Simulation summary

formula  space group  functional  phonon free energy Fph(50 K) [meV atom⁻¹]  phonon free energy Fph(100 K) [meV atom⁻¹]  phonon free energy Fph(200 K) [meV atom⁻¹]  phonon free energy Fph(298 K) [meV atom⁻¹]  phonon free energy Fph(600 K) [meV atom⁻¹]  phonon free energy Fph(1000 K) [meV atom⁻¹]
MgVSi2O6  C2/c, No. 15  r2SCAN+U  91  90  84  73  6  -134
BaV2F12  C2, No. 5  r2SCAN+rVV10  57  54  40  18  -88  -285
PbVO3  P4mm, No. 99  r2SCAN+U  60  58  46  26  -73  -259
tavorite lithium iron hydroxyphosphate  -  r2SCAN+U  112  112  106  95  30  -106
(CH6N3)(BF4)  R3m, No. 160  r2SCAN+rVV10  193  191  183  171  110  -12
Sr2CaSnSe4  P2/m  r2SCAN+rVV10  21  15  -10  -47  -205  -475
LaAuSn  P63mc  r2SCAN meta-GGA  16  7  -25  -69  -248  -546
Nb3Cr3C  Fd-3m  r2SCAN meta-GGA  50  49  38  18  -83  -275
Ba3(BO3)As  P63/mmc  r2SCAN meta-GGA  58  54  35  7  -115  -332
Pr4Si3S12  R3c, No. 161  r2SCAN meta-GGA  44  40  24  -1  -119  -334
Ca2TeO5  C2/c, No. 15  r2SCAN meta-GGA  67  66  57  42  -42  -209
cubic Li3Bi  Fm-3m  r2SCAN meta-GGA  39  35  18  -10  -135  -359
NaSr3RhO6  R-3c, No. 167  r2SCAN meta-GGA  53  51  40  20  -78  -267
Ag3SbF12  P-1, No. 2  r2SCAN meta-GGA  47  43  27  1  -118  -332
InAsS4  I-4, No. 82  r2SCAN+rVV10  39  35  17  -11  -138  -365
orthorhombic CuTa2O6  Pmmm  r2SCAN meta-GGA  67  65  56  40  -47  -218
LiNbO3-type LiOsO3  R3c  r2SCAN meta-GGA  72  71  64  50  -27  -184
CsNa3P4O12·4H2O  Imm2, No. 44  r2SCAN meta-GGA  141  139  130  115  39  -107
apatite-type NaSr3Gd(PO4)3F  -  r2SCAN meta-GGA  78  76  65  47  -41  -211
FeAlF6  R-3  r2SCAN+U  63  62  54  38  -48  -219
SrRu2O6  P6_3/mcm, No. 193  r2SCAN meta-GGA  67  65  56  39  -48  -218
CaAl2As2O7  R32, No. 155  r2SCAN meta-GGA  75  74  65  49  -34  -198
CaAg2MgF6  P2_1/c, No. 14  r2SCAN meta-GGA  41  38  21  -6  -128  -347
EuOs2P2  I4/mmm, No. 139  r2SCAN meta-GGA  38  33  14  -15  -144  -375